Task: estimate the HSE06 hybrid DFT result for calcium wolframate (CaWO₄) (P2/c).
Answer: calculated bandgap energy 5.0 eV

Task: estimate the vdW-DF2 result for LiLuRuH₆ (F4̄3m).
Answer: calculated bandgap energy 2.7 eV

Task: estimate the optB86b-vdW result for TiV3C4 (Pmm2).
Answer: calculated bandgap energy 0.0 eV

Q: What does B3PW91 give for Na₃LiSr₂O₄ (Cm)?
A: The calculated bandgap energy is 4.7 eV.

Task: estimate the DFT (PBEsol) result for TaNb2Au6 (R-3m) (at 8 GPa).
Answer: calculated bandgap energy 0.0 eV

Task: estimate the HSE06 hybrid DFT result for Rb₂TaNbO₆ (Amm2).
Answer: calculated bandgap energy 3.5 eV

Q: What does HSE06 hybrid DFT give for HfZr2Au (P4/mmm)?
A: The calculated bandgap energy is 0.0 eV.

Task: estimate the optB88-vdW result for ScZrN (P3m1).
Answer: calculated bandgap energy 0.0 eV

Task: estimate the GW (G0W0 from r²SCAN) result for Cs₃SbTe₃ (R3m).
Answer: calculated bandgap energy 2.4 eV

Task: estimate the HSE06 hybrid DFT result for monoclinic gallium sesquiselenide (biaxially strained by +4.5% in the (010) plane, cell otherwise fixed).
Answer: calculated bandgap energy 1.9 eV
In experiments on unstrained Ga2Se3 (β, Cc), the band gap is 1.96 eV (300 K, indirect, electroabsorption).

Q: What does vdW-DF3-opt1 give for Pd2AuZn (Cmmm)?
A: The calculated bandgap energy is 0.0 eV.

Q: What does HSE06 hybrid DFT give for Cd₂Hg₃STe₄ (Cm)?
A: The calculated bandgap energy is 0.4 eV.